Computed values

| compound | space group | system | theory | remark | result |
|---|---|---|---|---|---|
| HfTiRuPtSb2 | Cc | +2.4% uniaxial strain along [010] | HSE06 | - | calculated band gap Eg 1.47 eV |
| ordered Ba0.5Sr0.5HfO3 | R3 | - | r2SCAN | - | length of lattice vector a 5.685 Å; c-axis lattice parameter 16.53 Å; calculated density 7.297 g/cm3; average nearest-neighbor distance 2.151 Å; shortest Sr–X distance (X in the first shell) 2.459 Å; longest Sr bond length in the first coordination shell 2.609 Å |
| La3YBi4 | Cmmm | +4.5% shear strain between [100] and [001] | vdW-DF-cx | - | DOS within ~0.2 eV of EF 0.146 states/eV per atom; strain-induced change in total energy 13.74 meV per atom; τ_shear 2.879 GPa |
| Li2TlGaTe4 | I-4 | -2% uniaxial strain along [001] | PBEsol | doubtful | average electronic part of the relative permittivity 8.845; directionally averaged long-wavelength refractive index 2.974 |
| ZnLa2 | Cmcm | on the lattice of MgLa2 | PBEsol | - | DOS within ~0.2 eV of EF 1.169 states/eV per atom |
| SrSnSSe | P4/mmm | - | HSE06 | - | calculated minimum direct energy gap 0.414 eV |
| V2Pt3Pd | Pmm2 | - | vdW-DF-cx | - | heat of formation -0.52 eV per atom |
| TaSi | P-6m2 | - | MACE-MPA-0 (machine-learned potential) | doubtful: it relaxed to a cell whose proportions differ from the given one's by over 8% | heat of formation -0.25 eV per atom |
| Sc3CoPd2Ag3Zn3 | Imm2 | - | r2SCAN | - | mean atomic volume 16.3 Å³/atom |
| TaMo2C | P6_3/mmc | - | WC | doubtful: it includes the strain energy of another functional's geometry | heat of formation -0.05 eV per atom |
| RuCu8 | I4/mmm | - | LDA | - | DOS within ~0.2 eV of EF 0.686 states/eV per atom |
| W2TaMo3 | P2/m | - | PBEsol | - | resistivity ρ at 300 K 4.7 uOhm cm |
| Gd6Ga2CO | Fm-3m | - | PBEsol | - | calculated density 8.489 g/cm3; average nearest-neighbor distance 2.577 Å; length of lattice vector a 9.544 Å; O–neighbour distance averaged over the 6 closest atoms 2.397 Å; C–neighbour distance averaged over the 6 closest atoms 2.374 Å |
| Ta2NbHfN4 | Pmm2 | - | PBEsol | - | mean atomic volume 10.9 Å³/atom |
| Na3SbS4 (sodium thioantimonate) | P-43m | - | M11-L | - | CBM effective mass 0.36 m0 |
| Sr4N2Se | Cmcm | - | r2SCAN | - | calculated density 4.502 g/cm3; average nearest-neighbor distance 2.650 Å; length of lattice vector a 3.989 Å; b-axis length 13.08 Å; c-axis lattice parameter 12.94 Å; average distance from the Sr site to its first coordination shell 2.671 Å |
| TiWVC3 | P3m1 | +1% biaxial strain in the (10-10) plane | HSE06 | - | mean atomic volume 9.7 Å³/atom |
| TiCuPt | P6_3/mmc | - | optB88-vdW | doubtful: it includes the strain energy of another functional's geometry | heat of formation -0.59 eV per atom |
| LaIn2O4I | P4/mmm | - | HSE06 | - | calculated band gap Eg 0.80 eV |
| LiRhS2 | P-3m1 | +3% shear strain between [0001] and [1-100] | DD-r²SCANH+SOC | - | calculated band gap Eg 1.64 eV |
| Si5C | P-6m2 | -1% uniaxial strain along [1-100] | MEAM (force field) | - | strain-induced change in total energy -0.986 meV per atom; σ_uniaxial (tensile > 0) -2.497 GPa |
| AuBr (gold(I) bromide) | I4_1/amd | on the lattice of AuCl | PBEsol | - | directional harmonic mean hole mass ⟨1/mh*⟩⁻¹ 0.172 m0 |
| HfS2 (hafnium disulfide) | R-3m | - | HSE06+D3(BJ) | - | calculated minimum direct energy gap 2.944 eV |
| CoCu2 | P-3m1 | - | HSE06 | - | calculated band gap Eg 0.00 eV |
| MnPt7 | I4/mmm | - | PBEsol | - | net spin moment 0.00 μB/atom |
| AgCuHgPbSe4 | I-4 | - | PBEsol | - | bulk modulus 55 GPa |
| NbP2 (niobium diphosphide) | C2/m | -1% biaxial strain in the (001) plane | PBEsol+DMFT | - | largest paramagnetic-state d-shell local moment at long times 0.000 μB; instantaneous d-shell moment (maximum over sites) 1.695 μB; mass enhancement factor 1.046 |
| LaTe2 (lanthanum ditelluride) | C2/m | -0.75% uniaxial strain along [100] | HSE06 | - | calculated band gap Eg 1.02 eV |
| ordered LiGa0.5Al0.5O2 | I-4 | - | LDA | - | heat of formation -2.69 eV per atom |
| CsCl-type iron monosilicide | - | +2% biaxial strain in the (110) plane | HSE12s | - | lowest zone-center optical phonon frequency (negative if imaginary) 263.5 cm^-1 |
| PtNO2F6 | Cmmm | at 6 GPa | r²SCAN+D3(BJ) | - | longest F bond length in the first coordination shell 1.890 Å; ΔV/V0 -13.83 % |
| HfZr2 | P6/mmm | -1.5% biaxial strain in the (0001) plane | AM05 | - | mean atomic volume 21.3 Å³/atom |